Simulation summary

| Compound | Symmetry | System | Method | E_strained − E_unstrained [meV per atom] | Uniaxial tensile stress (negative in compression) [GPa] |
|---|---|---|---|---|---|
| AlGa3PAs3 | Pmm2 | uniaxial [010] strain of -1.5% | PBEsol+D3 | 1.823 | -1.790 |